1. (NH4)3NaSn4F12 (space group P1), (010) surface: r2SCAN surface energy σ 0.22 J/m²
2. monoclinic DyICl₂ (space group C2/m): r2SCAN+rVV10 hole polaron level above the VBM 1.76 eV, self-trapping energy E_ST of a hole 0.74 eV, hole polaron hopping barrier 0.29 eV
3. hexagonal Ir₃Ni₂La (space group P6/mmm): r2SCAN bulk modulus K 215 GPa
4. orthorhombic Pt₂B(101) slab (space group Pnnm): r2SCAN surface energy σ 1.66 J/m²
5. CaLaAlSiN4 (space group P21): PBEsol, at the ground state's structure estimated E_C − E_5d(Ce³⁺) 0.40 eV
6. monoclinic AgCrP₂S₆ (silver chromium thiophosphate) (space group P2/c): r2SCAN+rVV10 bulk modulus K 32 GPa
7. rhombohedral Hf₁₅Sc₁₃N₂₉ (space group R3m): r2SCAN+rVV10 volume per atom 11.5 Å^3/atom
8. triclinic Zr₃HfO₈ (space group P1̄): DD-r2SCANH with spin-orbit coupling lowest direct band-to-band transition energy minus band gap in DD-r2SCANH 0.06 eV
9. monoclinic Sn₃O₄F₄ (space group P2₁/c): r2SCAN+rVV10 bulk modulus K 49 GPa
10. tetragonal SnPt₂Sc₂Sb(110) slab (space group P4̄m2): r2SCAN surface energy σ 1.42 J/m²
11. monoclinic HgNa₂Se₂(001) slab (space group C2/m): r2SCAN+rVV10 surface energy σ 0.28 J/m²
12. hexagonal SnCo₂Sb(112̄2) slab (space group P6̄m2): r2SCAN (remark: on (11−22), next to Co) r2SCAN E_act for H₂_ads dissociation 0.05 eV, transition-state (TS) energy for H₂ splitting at the r2SCAN level -0.22 eV, adsorption energy ΔE_ads of H₂ dissociated into neighboring fragments, calculated with r2SCAN -0.23 eV
13. tetragonal Al₂ScGe (space group I4/mmm): r2SCAN net spin moment 0.00 μ_B/atom
14. tetragonal SnAl₂MnN₄ (space group I4̄): r2SCAN net spin moment 0.00 μ_B/atom
15. monoclinic GaBe₂HgCuTe₅ (space group P2₁), H at an interstitial site (Hᵢ): the study of a defect (r2SCAN+rVV10, against HSE06's band edges) ΔE_f of the defect at midgap under optimal growth conditions for its formation 1.66 eV
16. orthorhombic Rb₃BAs₂(001) slab (space group Immm), slab: large: the study of adsorption in HSE06 (starting from r2SCAN+rVV10's structures) HSE06 ΔE_ads(H) 0.56 eV
17. MnFe3SiTe2Cl2 (space group P3m1), double counting: fixed, kelvin: 600: r2SCAN+DMFT at 600 K with a fixed double counting, paramagnetic band gap of the paramagnetic state from DMFT 0.0 eV, largest long-lived local moment along one axis in paramagnetic DMFT 4.79 Bohr magnetons, largest DMFT instantaneous on-site magnetic moment (z component) 4.81 Bohr magnetons
18. tetragonal Sn₃Zn₃As₂P₄ (space group I4̄2d): r2SCAN+rVV10 net spin moment 0.00 μ_B/atom
19. InAsTe3 (space group P21/m): HSE06 theoretical band gap E_g 0.10 eV
20. cubic Au₃Sm₃Sb₄ (space group I4̄3d): r2SCAN+rVV10 (remark: 4f moments left out) net spin moment 0.00 μ_B/atom
21. orthorhombic Mn₈Si₃Sb₃ (space group Fmm2): r2SCAN bulk modulus K 52 GPa
22. Rb13Ag2P5 (space group Cmcm): r2SCAN+rVV10 density 3.36 g/cc, energy relative to the most stable decomposition products 0 meV atom⁻¹, atomisation energy per atom 2.09 eV/atom
23. orthorhombic VO₂ (vanadium(IV) oxide) (space group Imma): r2SCAN+U E_form -2.43 eV/atom [experiment: VO2 (monoclinic, P21/c): formation enthalpy -713.8 kJ/mol (298 K)]
24. MgMo6Cl14 (space group R-3): HSE06 theoretical band gap E_g 4.00 eV